Compound; Symmetry; System; Method; Remark; Result; measured
perovskite LaLuO3; -; (110) film at 0% biaxial strain, space group P-1, pseudocubic axes a ≤ b; DFT-PBEsol; not checked against measurements; "cell length a 4.135 angstrom; b 4.140 angstrom; lattice constant c 4.138 angstrom; volume per f.u. 70.82 Å^3; average cation–anion–cation bond angle between linked octahedra 142.4 °; greatest deviation of any interaxial angle from 90° 0.9 °"; -
wurtzite GaN with Cr on 4.17% of the cation sites; -; stress-free, one quasi-random Ga46Cr2N48 cell; DFT-r2SCAN; not checked against measurements; "a-axis lattice parameter 3.190 angstrom; c 5.176 angstrom"; -
anatase-phase TiO2 in which 1 Nd and 1 Ta replace Ti atoms in a cell of 16 formula units; -; most stable configuration found, fully relaxed cell, P1 symmetry, ideal anatase axes with a ≤ b; r2SCAN+rVV10; not checked against measurements; "cell length a 3.782 angstrom; b 3.808 angstrom; lattice constant c 9.921 angstrom; volume per f.u. 35.71 Å^3; greatest deviation of any interaxial angle from 90° 0.6 °"; -
perovskite BaZrO3 with 1 substitutional Zn_Zr and 1 V_O in 8 formula units; -; lowest-energy config. found, stress = 0, SG Cm, pseudocubic a ≤ b ≤ c; r2SCAN+rVV10; "not checked against measurements; its symmetry isn't settled"; "cell length a 4.175 angstrom; b 4.175 angstrom; lattice constant c 4.193 angstrom; volume per f.u. 73.08 Å^3; average cation–anion–cation bond angle between linked octahedra 175.6 °"; -
zinc blende ZnO with Se on 4.17% of the anion sites; -; stress-free, Zn48O46Se2 cell; DFT-r2SCAN; not checked against measurements; a-axis lattice parameter 4.595 angstrom; -
Mg/W co-doped rocksalt GaN with 25% Mg and 8.33% W on the cation sites; -; fully relaxed, single Ga32Mg12W4N48 SQS; r2SCAN+rVV10; not checked against measurements; a-axis lattice parameter 4.262 angstrom; -
Sn-doped BaZrO3 perovskite (4 Sn replacing Zr per 8 f.u.); -; one special quasirandom structure relaxed to zero stress, space group P42/mmc, pseudocubic a ≤ b ≤ c; r2SCAN+rVV10; not checked against measurements; "cell length a 4.158 angstrom; b 4.158 angstrom; lattice constant c 4.158 angstrom; volume per f.u. 71.87 Å^3; average cation–anion–cation bond angle between linked octahedra 180.0 °"; -
wurtzite Zn0.67Mg0.33O containing 16.7 at.% calcium relative to total cations; -; fully relaxed, single Zn24Mg16Ca8O48 SQS; DFT (LDA); not checked against measurements; "a-axis lattice parameter 3.306 angstrom; c 5.099 angstrom"; -
beryllium and zirconium co-doped AlN, hexagonal BN-like polymorph with planarity enforced, 4.17% and 4.17% of cation sites respectively; -; fully relaxed, single Al44Be2Zr2N48 SQS; DFT-r2SCAN; not checked against measurements; "a-axis lattice parameter 3.299 angstrom; c 4.192 angstrom"; -
Se1 Zn1; #216; -; DFT-r2SCAN; -; a-axis length 5.668 angstrom; a = 5.67 Å (zincblende, 300 K)
wurtzite AlN alloyed with Ga and Gd at 4.17% and 4.17% of the cation sites, respectively; -; fully relaxed, single Al44Ga2Gd2N48 SQS; DFT-HSE06; not checked against measurements; "a-axis lattice parameter 3.140 angstrom; c 5.014 angstrom"; -
Sr/Hf co-doped rocksalt AlN with 4.17% Sr and 4.17% Hf on the cation sites; -; fully relaxed, single Al44Sr2Hf2N48 SQS; r2SCAN+rVV10; not checked against measurements; a-axis lattice parameter 4.129 angstrom; -
rock-salt MgO with 2 Al for Mg and 2 N for O in 16 formula units; -; lowest arrangement found, stress-free, space group Fmmm, pseudocubic axes a ≤ b ≤ c; DFT (LDA); not checked against measurements; "cell length a 4.152 angstrom; b 4.152 angstrom; lattice constant c 4.152 angstrom; volume per f.u. 17.89 Å^3; greatest deviation of any interaxial angle from 90° 0.2 °"; -
Ruddlesden-Popper-type Sr4Ti3O10 with zirconium substituting for 2 of the titanium atoms in 2 formula units; -; lowest-energy arrangement found, stress-free, in P21/c, axes from the undistorted RP structure with a ≤ b; DFT-PBEsol; "not checked against measurements; the Ruddlesden-Popper cell can't hold tilts that may lower it"; "cell length a 3.949 angstrom; b 3.949 angstrom; lattice constant c 28.431 angstrom; volume per f.u. 221.73 Å^3; average cation–anion–cation bond angle between linked octahedra 167.1 °; greatest deviation of any interaxial angle from 90° 0.1 °"; -
(Nd, Al) co-substituted perovskite SrTiO3 (2 Nd on Sr sites and 2 Al on Ti sites per 8 formula units); -; one quasi-random cell, stress-free, space group Amm2, pseudocubic axes a ≤ b ≤ c; DFT (LDA); not checked against measurements; "cell length a 3.804 angstrom; b 3.825 angstrom; lattice constant c 3.825 angstrom; volume per f.u. 55.66 Å^3; average cation–anion–cation bond angle between linked octahedra 167.1 °; greatest deviation of any interaxial angle from 90° 0.2 °"; -
AlN with 8.33% cation-site Y doping in the layered-hexagonal (h-BN-type) phase, layers held planar; -; Al44Y4N48 SQS supercell, one configuration, coherent with wurtzite (0001) at -1% biaxial strain; DFT-r2SCAN; not checked against measurements; "a-axis lattice parameter 3.138 angstrom; c 4.612 angstrom"; -
zinc and tin co-doped AlN, hexagonal BN-like polymorph with planarity enforced, 4.17% and 4.17% of cation sites respectively; -; fully relaxed, single Al44Zn2Sn2N48 SQS; DFT-PBEsol; not checked against measurements; "a-axis lattice parameter 3.319 angstrom; c 4.214 angstrom"; -
calcium and niobium co-doped GaN, hexagonal BN-like polymorph with planarity enforced, 33.3% and 16.7% of cation sites respectively; -; fully relaxed, single Ga24Ca16Nb8N48 SQS; DFT (LDA); not checked against measurements; "a-axis lattice parameter 3.641 angstrom; c 4.455 angstrom"; -
orthorhombic Pca2_1 HfO2:Mg (3.12% of cation sites) with compensating vacancies on 1.56% and additional uncompensated vacancies on 1.56% of the O sites; -; fully relaxed, single Hf31MgO62 SQS; DFT-HSE06; not checked against measurements; "a-axis lattice parameter 5.233 angstrom; lattice parameter b 5.028 angstrom; c 5.065 angstrom"; -
vacancy-compensated HfO2:La (space group Pca21, 6.25 at.% La on a cation basis, 1.56% of O sites empty, dopants filling neighboring cation planes ⊥ c in turn); -; Hf30La2O63 cell at its equilibrium lattice parameters; DFT-HSE06; not checked against measurements; "a-axis lattice parameter 5.269 angstrom; lattice parameter b 5.069 angstrom; c 5.096 angstrom"; -
Cr1 Si2; #180; crystal structure: C40; RPBE; -; "a-axis length 4.428 angstrom; lattice constant c 6.392 angstrom"; a = 4.45 Å (C40)
Zn0.67Mg0.33O in the flat-layer P6_3/mmc-type hexagonal structure (planarity imposed), cation sites 12.5% occupied by Al and 6.25% vacant for charge neutrality; -; fully relaxed, single Zn23Mg16Al6O48 SQS; DFT-r2SCAN; not checked against measurements; "a-axis lattice parameter 3.421 angstrom; c 4.267 angstrom"; -
rutile TiO2 codoped with 1 Be_Ti and 2 Sb_Ti per 16 f.u.; -; lowest-energy arrangement identified, zero stress, space group P1, ideal rutile cell setting with a ≤ b; r2SCAN+rVV10; "not checked against measurements; the rutile cell is partly reconstructed; the rutile cell can't hold a distortion that may lower it"; "cell length a 4.595 angstrom; b 4.640 angstrom; lattice constant c 2.959 angstrom; volume per f.u. 31.54 Å^3; greatest deviation of any interaxial angle from 90° 0.1 °"; -
layered hexagonal (held flat) AlN with Zr on 6.25% of the cation sites and compensating vacancies on 2.08% of the cation sites; -; clamped to the wurtzite phase's (0001) plane at -2% biaxial strain, one quasi-random Al44Zr3N48 cell; DFT-r2SCAN; not checked against measurements; "a-axis lattice parameter 3.089 angstrom; c 4.594 angstrom"; -